PbBr3 (C2/m) was studied in r²SCAN+rVV10, where its lowest optical phonon at the zone centre (negative if imaginary) equals 27.56 cm⁻¹. Within r²SCAN+D4, BaSiP2O8 (C2/m) (at 3 GPa) is found to have a lowest optical phonon at the zone centre (negative if imaginary) of 94.63 cm⁻¹, a mean electronic relative permittivity of 2.782 and a long-wavelength refractive index (mean over directions) of 1.668. ordered Ga0.6Al0.4P0.4Sb0.6 (R3m) (applied [11-20]–[1-100] shear of +4.5%) was studied in PET-OMat-S (machine-learned potential), where its lowest optical phonon at the zone centre (negative if imaginary) equals 33.66 cm⁻¹. Within HSE06 hybrid DFT, ordered ZnZr0.5Ti0.5 (P4mm) is found to have a lowest optical phonon at the zone centre (negative if imaginary) of 125.4 cm⁻¹. ordered Ba1.5Ca0.5Mg (P4/mmm) was studied in PET-OMAD-S (machine-learned potential), where its lowest optical phonon at the zone centre (negative if imaginary) equals 41.91 cm⁻¹. 1T-hafnium(IV) sulfide (P-3m1) (at 2 GPa) was studied in rVV10, where its lowest optical phonon at the zone centre (negative if imaginary) equals 144.0 cm⁻¹. Within r2SCAN meta-GGA, Nb2CrMn (Fm-3m) (uniaxially strained by -2% along [001]) is found to have a lowest optical phonon at the zone centre (negative if imaginary) of 233.1 cm⁻¹. Within DFT (PBEsol), Cu2In (Cmcm) (at 2 GPa) is found to have a lowest optical phonon at the zone centre (negative if imaginary) of 93.68 cm⁻¹. Within PET-OMat-S+D3(BJ) (machine-learned potential), Lu2H2ClI3 (P3m1) is found to have a lowest optical phonon at the zone centre (negative if imaginary) of 15.60 cm⁻¹. ordered Hf0.6Zr0.4S1.2Se0.8 (P3m1) was studied in PET-OMat-S+D3(BJ) (machine-learned potential), where its lowest optical phonon at the zone centre (negative if imaginary) equals 15.84 cm⁻¹. Cd2Zr3O8 (C2/m) (uniaxially strained by -2.4% along [001]) was studied in r2SCAN meta-GGA, where its lowest optical phonon at the zone centre (negative if imaginary) equals 87.42 cm⁻¹, its mean electronic relative permittivity equals 4.164 and its long-wavelength refractive index (mean over directions) equals 2.041. Within r²SCAN+rVV10, Ti3S2Se4 (P-3m1) is found to have a lowest optical phonon at the zone centre (negative if imaginary) of 24.89 cm⁻¹. In5N3P2 (R-3m) was studied in r2SCAN meta-GGA, where its lowest optical phonon at the zone centre (negative if imaginary) equals 62.10 cm⁻¹. Sn2PtS2Se4 (P3m1) was studied in rVV10, where its lowest optical phonon at the zone centre (negative if imaginary) equals 22.74 cm⁻¹. RhSn2 (I4/mcm) ((110)-plane biaxial strain: +3%) was studied in DFT (PBEsol), where its lowest optical phonon at the zone centre (negative if imaginary) equals 83.51 cm⁻¹. Ti2Cr (Cmcm) (at 4 GPa) was studied in DFT (PBEsol), where its lowest optical phonon at the zone centre (negative if imaginary) equals 114.2 cm⁻¹.